{"formula": "Mn₂FeBe (100)", "sg": "No. 44", "xc": "DFT-r2SCAN", "surface energy [J/m²]": 1.87}
{"formula": "NiTi₆N₇ (401)", "sg": "No. 12", "xc": "DFT-r2SCAN", "surface energy [J/m²]": 1.37}